Calculated properties

With DFT (LDA), we obtain for AuCTi2 (P63/mmc) a density of states within about 0.2 eV of the Fermi level of 0.782 states/eV per atom.
With TPSS, we obtain for In2TiZn (P4/mmm) a density of states within about 0.2 eV of the Fermi level of 0.346 states/eV per atom and a mean Fermi velocity of 5.824 10⁵ m/s.